First-principles data

According to PET-OMat-S (machine-learned potential), Nb6PtAl (Pm-3) has a bulk modulus B_0 of 161 GPa.
At the PBEsol level, CdTa2O6 (P42/mnm) shows an atomic volume of 12 Å3/atom.
According to HSE06, GeSi5 (C2/m) has a calculated smallest direct gap of 1.280 eV.
At the PBEsol level, an ultrathin sheet of CuI shows an ionization energy of 4.7 eV.
According to r2SCAN, Zr3TiSe8 (Pmm2) has a hole eff. mass (directional harmonic avg.) of 0.315 m_e.
In experiments on CdTe (F-43m), the shear modulus is 14.2 GPa and the Young's modulus is 37.3 GPa. At the LDA level, wurtzite CdTe (P63mc) shows a Voigt–Reuss–Hill shear modulus of 13.57 GPa, a modulus of elasticity (Hill average) of 37.16 GPa, a single-crystal elastic constant C11 of 66.43 GPa, a single-crystal elastic constant C12 of 40.73 GPa and a single-crystal elastic constant C13 of 33.63 GPa.
According to PET-OMAD-S (machine-learned potential), Cu2TlInSe4 (I-4) (-2.4% uniaxial strain along [001]) has an atomic volume of 24 Å3/atom.
Experiment gives unstrained PbCl2 (orthorhombic, Pnma) a band gap of 4.86 eV (5 K, from n=1 and n=2 excitons, assumed hydrogenic, exciton series). At the HSE06@PBE level, orthorhombic PbCl2 (ε_biax = +1.2% in the (010) plane) shows a calculated smallest direct gap of 4.958 eV.